Simulation summary

[r²SCAN+rVV10] clean Ru(0001), reaction RuO4 → RuO3* + O* at a full inhibitor layer of trimethoxy(propyl)silane (bound by Si(nPr)(OMe)3 → SiC6H15O3* + ½ H2; 1.9 per nm²), 1.57 nm² cell (remark: not checked against measurements; a structure isn't fully relaxed; from a constrained structure, not a true saddle): ETS relative to the separated reactants = -4.83 eV, increase in TS energy caused by the inhibitor, relative to the uninhibited surface, each at its best site = 0.43 eV
[r2SCAN] a-InGaZnO₄, O atom (bonded to 2 In and 1 Ga at 1.84 to 2.12 Å), defect-free, quenched sample 6 (remark: such values missed their lab check; a learned potential made the glass): ¹⁷O quadrupolar coupling constant C_Q = 4.23 MHz, EFG asymmetry parameter η = 0.24
[r²SCAN ΔSCF on HSE06 geometries] HfO2 on Ga-terminated GaAs(001), O atom (bonded to 1 Ga at 1.85 Å and 2 Hf at 2.03 to 2.19 Å; 1.2 Å into the amorphous HfO2 from the interface) in a stack (remark: atoms' shifts narrowly missed their lab check; one small model of the interface): O 1s core-level shift with respect to the mean binding energy in the a-HfO₂ interior = 0.05 eV
[r²SCAN+rVV10] bare NiSi(010) surface, indexed in Pnma with b as the shortest axis, etch step CH3Cl(g) → CH3 (on 1 Si) + Cl (on 1 Si) (CH3Cl breaking its C-Cl bond), 1.13 nm² cell (remark: a structure isn't fully relaxed; the surface is metastable, as it has a lower form): Cl-C separation at the saddle point (bond broken in the reaction) = 2.27 Å, lower bound on the magnitude of the transition-state imaginary frequency = 404 cm⁻¹
[scalar-relativistic LDA] an isolated pair of neutral Ar and Ta atoms, lowest electronic state found, spin-unrestricted (remark: unlike r2SCAN's): net unpaired electron count at an internuclear distance of 0.6 Å = 1, net unpaired electron count at an internuclear distance of 0.8 Å = 1, net unpaired electron count at an internuclear distance of 2.2 Å = 3
[r²SCAN + T-matrix and Boltzmann transport] 3C-SiC [F-43m], Be on Si's site, charge -2, no free-carrier scattering, 1e20 defects/cm³ (remark: this method missed its lab check on dopants that give free carriers; the defect's scattering is probably a little low; the change in the bonds probably reaches beyond the atoms calculated): defect contribution to the mean phonon scattering rate at 2 THz = 0.048 ns⁻¹, defect contribution to the mean phonon scattering rate at 3 THz = 0.23 ns⁻¹, defect contribution to the mean phonon scattering rate at 4 THz = 0.66 ns⁻¹, defect contribution to the mean phonon scattering rate at 6 THz = 3.3 ns⁻¹, defect contribution to the mean phonon scattering rate at 8 THz = 18 ns⁻¹, defect contribution to the mean phonon scattering rate at 12 THz = 83 ns⁻¹
[rev-vdW-DF2//r²SCAN+rVV10] clean Mo(110), reaction Hf(NMe2)4 → Hf(NMe2)3* + NMe2* (Hf(NMe2)4 = tetrakis(dimethylamido)hafnium) at a full inhibitor layer of acetic acid (bound by AcOH → C2H3O* + O* + ½ H2; 3.9 per nm²), 1.54 nm² cell (remark: not checked against measurements): reaction energy before product desorption, relative to the separated reactants = -1.16 eV
[r²SCAN-D4//ωB97X-D3(BJ)] the gas-phase dissociative electron attachment e⁻ + Mo(NtBu)2Me2 → Mo(NtBu)2Me⁻ + CH3 (remark: not checked against measurements; a ground state's spin is unsure): 0 K thermochemical limit for the reaction = 1.87 eV
[r²SCAN+rVV10] perovskite-type BaTiO₃ in which tin replaces 2 of the titanium atoms in 8 formula units, one quasi-random cell, stress-free, space group Cm, pseudocubic axes a ≤ b ≤ c (remark: not checked against measurements): lattice parameter along the a axis = 4.019 Å, lattice parameter b = 4.019 Å, unit-cell dimension c = 4.076 Å, V per formula unit = 65.85 Å^3, mean angle subtended at a shared anion by adjacent octahedral cations = 173.8 °, greatest deviation of any interaxial angle from 90° = 0.1 °
[LAK on r²SCAN geometries] amorphous Ga-Zn-O with Ga:Zn = 2:1, O atom (bonded to 3 Ga and 1 Zn; to 2 Ga and 1 Zn without the defect; 2.65 Å from the defect) at an O vacancy holding one H (charge +1; as H on metal; the missing O was bonded to 2 Ga and 1 Zn; nearest metals Ga at 1.8 Å, Zn at 2.0 Å, Ga at 2.5 Å, Zn at 3.1 Å and Ga at 3.3 Å) (remark: such values missed their lab check; a learned potential made the glass): ¹⁷O quadrupolar coupling constant C_Q = 2.89 MHz
[harmonic transition-state theory on r²SCAN+rVV10//rev-vdW-DF2] reaction ZrI3* → ZrI2* + I* on Si-terminated ZrSi2(021) (axes c < a < b) (remark: the same calculation in rev-vdW-DF2 missed its lab check on barriers): log10 of the rate constant of the forward reaction in s⁻¹ at 200 °C = 7.1, log10 of the rate constant of the forward reaction in s⁻¹ at 300 °C = 8.0, log10 of the rate constant of the forward reaction in s⁻¹ at 400 °C = 8.7, log10(k_rev/s⁻¹) at 300 °C, per site at unit coverages = 5.9
[DD-RSH-CAM] cubic diamond (carbon), point defect Al_C (remark: this method missed its lab check on levels): no-phonon line energy for electron trapping by the defect in charge state 0 = 4.44 eV, Franck-Condon shift dFC for capture of an electron by a center of charge 0 = 0.20 eV, mean phonon energy of the q → q − 1 electron-capture transition with q = 0 = 146 meV, lower bound to the Huang-Rhys S factor for electron capture at a centre in charge state 0 = 1.4, classical barrier height Eb for radiationless electron capture at defect charge 0 = 21.99 eV, luminescence band maximum for radiative capture of an electron by the defect with charge 0 = 4.24 eV
[LDA on r²SCAN+rVV10 geometries] polar o-HfO₂ (100) (bulk Pmn2_1, free-standing slab, 7 cation layers), indexed on a 3.4 × 5.1 × 3.8 Å cell, bare (remark: not checked against measurements; it may have no barrier to the lower form; only metastable): specific surface energy (mean of both faces) = 2.1 J m-2, excess energy over the monoclinic bulk crystal (space group P21/c) = 826.1 meV per cation, absolute vacuum-level difference between the two surfaces = 0.00 eV
[ωB97M-V//ωB97X-D3(BJ)] dissociative ionization of gaseous SnOI into SnI + O⁺ + 2 e⁻ by electron impact (remark: not checked against measurements): 0 K thermochemical limit for the reaction = 17.12 eV
[r²SCAN-D4//ωB97X-D3(BJ)] the gas-phase dissociative ionization e⁻ + ZrCl(NH2) → Zr(NH2) + Cl⁺ + 2 e⁻ (remark: not checked against measurements; a ground state's spin is unsure): 0 K thermochemical limit for the reaction = 18.44 eV
[HSE06] Ge-doped monoclinic HfO₂ (P21/c) with 18.8% of cation sites substituted, stress-free, one quasi-random Hf26Ge6O64 cell (remark: not checked against measurements; the monoclinic phase is strongly distorted): calculated band-gap energy (counting any defect levels) = 5.4 eV